AgSbSn2 (space group P4/mmm, #123) was studied in hybrid DFT (HSE06), where its DOS within ~0.2 eV of E_F equals 0.563 states/eV per atom and its mean magnitude of the group velocity on the Fermi surface equals 8.196 10⁵ m/s.

Pd5Zn2Cu (space group I4/mmm, #139) (on the lattice of Pd5Au2Cu) was studied in DFT (PBEsol) (remark: doubtful), where its DOS within ~0.2 eV of E_F equals 0.722 states/eV per atom.